Computed values

| Formula | System | Method | Remark | Nuclear quadrupole coupling constant C_Q of ¹⁷O [MHz] | Electric-field-gradient (EFG) asymmetry η |
|---|---|---|---|---|---|
| melt-quenched amorphous InGaZnO4 (quench rate 270 K/ps) | O atom (neighbours Ga at 1.91 Å (which has 4 O), Zn at 1.97 Å (4 O), Zn at 2.05 Å (5 O), In at 2.63 Å (6 O); 1.75 Å from the defect) at an O vacancy (charge +2; the missing O was bonded to 1 In, 1 Ga and 1 Zn; nearest metals Ga at 1.7 Å, Zn at 2.4 Å, In at 2.9 Å, Zn at 3.1 Å and In at 3.6 Å) | HSE06 on r²SCAN geometries | such values missed their lab check; a learned potential made the glass; the structure isn't a minimum in HSE06 | -5.18 | 0.63 |